Q: What does DFT-PBEsol give for Ga-substituted rutile TiO₂ with interstitial hydrogen (8-f.u. supercell, 2 Ga_Ti, 2 H_i) (lowest arrangement found, stress-free, space group P1, the ideal rutile cell's axes a ≤ b, single domain at 0 K and fixed strain) (remark: the same calculation in r2SCAN+rVV10 missed its lab check; undoped rutile TiO2 comes out much too soft)?
A: The εr along c between E = −1 and +1 MV/cm is 98.0, the P(1 MV/cm) − P(0) along c in the stiffer sense is 8.45 μC/cm², the Wst at 1 MV/cm (along c, stiffer sense) is 4.13 J/cm³, the polarization change ΔP from 0 to 1 MV/cm along the softer of the ±c directions is 8.74 μC/cm² and the U_stored (E = 1 MV/cm, E ∥ c, softer polarity) is 4.32 J/cm³.

Task: estimate the RPBE//rev-vdW-DF2 result for the reaction MoH(NH3)Cp2* → MoH(NH2)Cp2* + H* on Mo/N-terminated β-Mo2N(001).
Answer: transition-state energy relative to the adsorbed reactant 0.94 eV

Task: estimate the RPBE ΔSCF on r2SCAN+rVV10 geometries result for a Br atom (bonded to 3 Cu of the surface) of reacted BrF3 (split into Br (on Cu) and 3 × F (on Cu)) on Cu(111) (clean surface) (coverage 1.14 per nm²) (remark: its lab check passed, but had no case like this; other products may be lower).
Answer: Br 3d5/2 core-level binding energy (CLBE, Fermi-level reference, aligned to one measured peak) 68.78 eV

Q: What does LC-ωPBE-D3(BJ)/SMD//B3LYP-D4 with no outer waters give for the aqueous conversion of [Cu(HO2)2(H2O)3] (square pyramidal, doublet, ligand bound by 2 O, protonated at O ×2) to [Cu(HO2)2(H2O)2] (square planar, doublet, ligand bound by 2 O, protonated at O ×2) (balanced by liquid water; ligand, in any protonation state: peroxide) (remark: not checked against measurements)?
A: The change in standard Gibbs free energy at 25 °C is -4.0 kJ mol⁻¹.

Task: estimate the DFT (r2SCAN) result for an O atom (bonded to 3 In; 3.33 Å from the defect) at an O vacancy (charge +2; the missing O was bonded to 3 In; nearest metals In at 2.5 Å, In at 2.7 Å, In at 2.8 Å, In at 2.9 Å and In at 3.6 Å) in amorphous In₂O₃ (a-In₂O₃) (remark: not checked against measurements; a learned potential made the glass; without the cell's charged background, about 0.2 eV higher per unit of positive charge; with the core hole its sign may differ).
Answer: initial-state contribution to the O 1s binding energy shift from the average over O atoms in the defect-free film -0.32 eV and defect-induced initial-state shift in the O 1s binding energy of the same atom 0.22 eV

Task: estimate the RPBE//rev-vdW-DF2 result for CH adsorbed on Ni(111) (remark: the same calculation in rev-vdW-DF2 missed its lab check).
Answer: energy of formation from CH₄(g) and H₂(g) 1.43 eV

Q: What does HSE06 on r2SCAN geometries give for a Zn atom (bonded to 4 O; 2.45 Å from the defect) at an O vacancy holding two H (charge +2; as one H on metal and a hydroxyl; the missing O was bonded to 2 In and 1 Zn; nearest metals In at 2.1 Å, In at 2.1 Å, Zn at 2.6 Å, Zn at 3.6 Å and Zn at 3.6 Å) in amorphous InGaZnO4 of low density (5.53 g/cm³) (remark: such values missed their lab check; a learned potential made the glass; the sign means little, as η is near 1)?
A: The ⁶⁷Zn quadrupole coupling constant (C_Q) is -21.0 MHz.

Task: estimate the RPBE//rev-vdW-DF2 result for the formation of CH₃* and an adsorbed oxygen atom from CH₃O* on silicon-terminated C49-type TiSi₂(021) (Miller indices for a < c < b) (remark: not checked against measurements).
Answer: reaction energy at infinite separation of the adsorbed species -1.06 eV

Q: What does PBEsol + Boltzmann transport with a constant mean free path give for cubic lanthanum antimonide (La₄Sb₃) (space group I4̄3d) (r2SCAN structure) (remark: not checked against measurements; without dispersion, so weakly bound layers or chains may lie too far apart)?
A: The three-axis average of the transverse orbital MR at a field-mean free path product of 100 T nm is 2.5 %, the three-axis average of the transverse orbital MR at a field-mean free path product of 1000 T nm is 63 %, the orbital Δρ/ρ (B ∥ I, three-axis average, Bℓ = 100 T nm) is 1.4 % and the orbital Δρ/ρ (B ∥ I, three-axis average, Bℓ = 1000 T nm) is 13 %.

Q: What does HSE06 + Boltzmann transport with a constant relaxation time give for hexagonal scandium platinum silicide (Sc₅Pt₉Si₇) (space group P6̄) (r2SCAN structure) (remark: the same calculation in r2SCAN missed its lab check on Hall coefficients for a constant mean free path; so anisotropic that a polycrystal's value can lie far from the mean)?
A: The ordinary RH (B ∥ a, B → 0, 295 K) is 22.1 ×10⁻¹⁰ m³/C, the low-field ordinary RH (295 K, H ∥ c) is -34.6 ×10⁻¹⁰ m³/C and the orientation-averaged normal Hall coefficient at 295 K (low field, negative for n-type conduction) is 3.18 ×10⁻¹⁰ m³/C.

Task: estimate the optB88-vdW//rev-vdW-DF2 result for CH3NCH2 adsorbed on Al-terminated γ-TiAl(110) (remark: the same calculation in rev-vdW-DF2 missed its lab check).
Answer: binding energy to the surface (negative if bound) -1.52 eV and ΔEf (vs. CH₄(g), NH₃(g), H₂(g)) 1.53 eV

Task: estimate the B3LYP-D4/C-PCM result for the second transition state in the aqueous cleavage of the Si-O bond of SiH2(OSiH3)-OSiH3 (a cluster model of hydrogen silsesquioxane) by water (helped by H3PO4) (3 further explicit waters, etchant at 1 mol/L, associative path; at this point: Si-O breaks and H transfer).
Answer: distance between the central Si and the leaving O 1.962 Å and magnitude of the unstable-mode frequency 425 cm^-1

Q: What does LAK on r2SCAN geometries give for a Zn atom (bonded to 4 O; to 5 O without the defect; 2.03 Å from the defect) at interstitial H (charge -1; as a hydroxyl; nearest metals Zn at 2.0 Å, In at 2.4 Å, In at 2.7 Å, In at 2.7 Å and In at 3.0 Å) in amorphous In-Zn oxide (In:Zn = 1:1) (remark: such values missed their lab check; a learned potential made the glass; metals trap two of the electrons, and in HSE06 such forms are almost never as stable as charge +1)?
A: The ⁶⁷Zn quadrupole coupling constant (C_Q) is 26.8 MHz.

Task: estimate the a mean-field microkinetic model on RPBE//rev-vdW-DF2 (worse than guessing on published processes) result for thermal ALD of Al3Ti on Al-terminated Al3Ti(110) from TiF4, then AlI3, then H2 (doses: 10 Pa for 2 s then 100 Pa for 10 s then 100 Pa for 10 s, with 5 s purges) (remark: this model missed its lab check; etching; that may be false, as this functional puts deposition too far uphill; the amount may depend on the film's assumed reach).
Answer: net per-cycle Al growth at 300 °C -11 atoms/nm², net per-cycle Ti growth at 300 °C -3.8 atoms/nm², net per-cycle Al growth at 400 °C -11 atoms/nm² and net per-cycle Ti growth at 400 °C -3.8 atoms/nm²

Task: estimate the DFT (r2SCAN) result for a Ga atom (bonded to 5 O; 2.41 Å from the defect) at interstitial H (charge -1; as a hydroxyl; nearest metals Ga at 2.4 Å, In at 2.5 Å, Ga at 2.6 Å, In at 2.6 Å and In at 2.7 Å) in a-In-Ga-O (cation ratio In:Ga = 2:1) (remark: such values missed their lab check; a learned potential made the glass; metals trap two of the electrons, and in HSE06 such forms are almost never as stable as charge +1).
Answer: ⁷¹Ga quadrupole coupling C_Q (eQV_zz/h) 28.0 MHz and ηQ 0.15

Task: estimate the harmonic transition-state theory on r2SCAN+rVV10//rev-vdW-DF2 result for the surface reaction CH₃CH₂OH_ads → CH₃CH₂O_ads + H_ads on single-crystal Mo(110) (remark: the same calculation in rev-vdW-DF2 missed its lab check on barriers).
Answer: log₁₀ of the forward rate constant kf (s⁻¹) at 200 °C 11.8, log₁₀ of the forward rate constant kf (s⁻¹) at 300 °C 12.0, log₁₀ of the forward rate constant kf (s⁻¹) at 400 °C 12.2, log10 of the reverse reaction rate per site in s⁻¹ at unit coverages and 300 °C -3.6 and common logarithm of the reaction probability per molecule striking the surface from the gas at 300 °C 0.0